r2SCAN run on regular silicon-silicon bond near the interface of SiO2 on Si(001), 0.2 Å into the amorphous SiO2 from interface 2 (remark: one site in one model; shallow levels aren't counted) finished: stable charge across the gap of Si = 0.00 e
r2SCAN run on interstitial O near the interface of Si4O5N2 on Si(001), 8.1 Å into the Si from interface 1, bonded to 2 Si at charge 0 (remark: one site in one model; shallow levels aren't counted) finished: stable charge across the gap of Si = 0.00 e